Calculated properties

According to hybrid DFT (HSE06), substitutional selenium on the phosphorus site in a sheet of CaPS$_{3}$ (1 out of 6) (remark: doubtful: the cell's symmetry or starting geometry may have kept it from a lower structure) has an average bond length at the dopant site (4 nearest neighbors) of 2.300 Å.

At the DFT (r2SCAN) level, Mn substituting for Ag in Ag3AsO4 in P-43n (1 in 12) shows an average bond length at the dopant site (4 nearest neighbors) of 2.067 Å and a volume change per atom of -0.205 %.

According to DFT (r2SCAN), substitutional bismuth on the silver site in chalcopyrite silver aluminium sulfide (1 out of 8) (remark: doubtful: the cells may differ in a second way, such as a distortion that only some of them made, so their differences needn't come from the stated change) has an average bond length at the dopant site (4 nearest neighbors) of 2.790 Å.

At the DFT (r2SCAN) level, substitutional tellurium on the zinc site in chalcopyrite zinc germanium arsenide (1 out of 8) (remark: doubtful: a label or description may not fit the structure that was computed) shows an average bond length at the dopant site (4 nearest neighbors) of 2.892 Å.

At the DFT (r2SCAN) level, substitutional phosphorus on the copper site (4-fold site) in Cu$_{4}$O$_{3}$ in No. 141 (1 out of 16) shows an average bond length at the dopant site (4 nearest neighbors) of 1.766 Å and a volume change per atom of 0.144 %.

At the DFT (r2SCAN) level, Ge substituting for As in BaTa2As2O11 in R-3m (25% Ge) (remark: doubtful: the cell's symmetry or starting geometry may have kept it from a lower structure) shows an average bond length at the dopant site (4 nearest neighbors) of 1.733 Å.

According to DFT (r2SCAN), substitutional platinum on the boron site in silver tetracyanoborate in No. 215 (1 out of 4) has an average bond length at the dopant site (4 nearest neighbors) of 1.972 Å and a volume change per atom of -6.593 %.

At the DFT (r2SCAN) level, substitutional germanium on the oxygen site (next to 4 La) in pyrochlore lanthanum zirconate (1 out of 28) (remark: doubtful: a label or description may not fit the structure that was computed) shows an average bond length at the dopant site (4 nearest neighbors) of 2.538 Å.